Calculated properties

With r2SCAN+rVV10, we obtain for one H atom on free-standing monolayer 1H-WSe₂ lacking two Se atoms, one from each face and as near each other as possible (at the transition state for permeation) a highest harmonic vibrational frequency of the guest (sheet fixed) of 1934 cm^-1, a frozen-sheet ν̃_harm of the 2nd highest guest mode of 1666 cm^-1 and a harmonic wavenumber of the guest with the sheet held still, 3rd highest mode, negative if imaginary of -756 cm^-1. With r2SCAN+rVV10, we obtain for one O atom on free-standing graphene with a Stone-Wales defect (where it lands) a highest harmonic vibrational frequency of the guest (sheet fixed) of 828 cm^-1, a frozen-sheet ν̃_harm of the 2nd highest guest mode of 731 cm^-1 and a 3rd highest harmonic vibrational frequency of the guest (sheet fixed) of 418 cm^-1. Calculations on one H atom on free-standing graphene with a divacancy rebuilt as three pentagons and three heptagons (at the transition state for permeation) with r2SCAN+rVV10 (remark: bonds of the sheet break open) yield a highest harmonic vibrational frequency of the guest (sheet fixed) of 2536 cm^-1, a frozen-sheet ν̃_harm of the 2nd highest guest mode of 1517 cm^-1 and a harmonic wavenumber of the guest with the sheet held still, 3rd highest mode, negative if imaginary of -883 cm^-1. With r2SCAN+rVV10, we obtain for one Ne atom on free-standing monolayer 1H-MoS2 with two neighbouring S vacancies in the upper face (at the transition state for permeation) (remark: bonds of the sheet break open; new bonds form within the sheet) a highest harmonic vibrational frequency of the guest (sheet fixed) of 436 cm^-1, a frozen-sheet ν̃_harm of the 2nd highest guest mode of 241 cm^-1 and a wavenumber of the imaginary mode along the path with the sheet atoms held in place of 141 cm^-1.